Simulation summary

InGaZnO4 (amorphous, quench rate = 3 K/ps), O atom (neighbours Ga at 1.82 Å (which has 4 O), Zn at 2.04 Å (4 O), In at 2.15 Å (5 O); 4.0 Å from the defect) at an O vacancy (charge 0; the missing O was bonded to 2 In and 1 Zn; nearest metals Zn at 1.6 Å, In at 1.9 Å, In at 1.9 Å, Ga at 3.3 Å and Zn at 3.6 Å)
functional: LAK on r²SCAN geometries
remark: such values missed their lab check; a learned potential made the glass
¹⁷O quadrupolar coupling constant C_Q: 3.54 MHz
electric-field-gradient (EFG) asymmetry η: 0.59

amorphous form of In2O3, O atom (bonded to 3 In; 2.88 Å from the defect) at interstitial H (charge -1; as a hydroxyl; nearest metals In at 2.6 Å, In at 2.7 Å, In at 2.8 Å, In at 2.8 Å and In at 3.1 Å)
functional: HSE06 on r²SCAN geometries
remark: such values missed their lab check; a learned potential made the glass; it may ionize in a larger cell; metals trap two of the electrons, and in HSE06 such forms are almost never as stable as charge +1; includes a lasting rearrangement of the glass
¹⁷O quadrupolar coupling constant C_Q: 5.66 MHz

a-In–Ga–Zn–O with cation ratio In:Ga:Zn = 3:1:2, O atom (neighbours Zn at 2.02 Å (which has 4 O), Zn at 2.02 Å (4 O), In at 2.08 Å (5 O), In at 2.10 Å (5 O); 2.67 Å from the defect) at an O vacancy (charge +2; the missing O was bonded to 4 In; nearest metals In at 2.0 Å, In at 2.3 Å, In at 2.4 Å, In at 2.4 Å and Ga at 3.3 Å)
functional: HSE06 on r²SCAN geometries
remark: such values missed their lab check; a learned potential made the glass; includes a lasting rearrangement of the glass; the sign means little, as η is near 1
¹⁷O quadrupolar coupling constant C_Q: 3.37 MHz
electric-field-gradient (EFG) asymmetry η: 0.95